Simulation summary

When the initial uptake of (ethylcyclopentadienyl)(pyrrolyl)ruthenium with no inhibitor on amorphous Si<sub>3</sub>N<sub>4</sub> bearing 4.3 NH<sub>2</sub> and 4.3 NH nm⁻² compared with amorphous SiO<sub>2</sub> bearing 4.1 OH nm⁻² (precursor supplied at 10 Pa) is calculated with transition-state theory on rev-vdW-DF2//r2SCAN+rVV10 (no better than guessing on published processes) (remark: this method missed its lab check on sticking probabilities; first steps on ideal surfaces, not a film's selectivity; one patch of a glass that a learned potential made; the slab has a lower form; this approach missed its lab check on selectivity; uptake on SiO2 is rough), the log10 of the Si<sub>3</sub>N<sub>4</sub>/SiO<sub>2</sub> uptake rate ratio at 250 °C is -8.3 and the log10 of the Si<sub>3</sub>N<sub>4</sub>/SiO<sub>2</sub> uptake rate ratio at 350 °C is -6.9.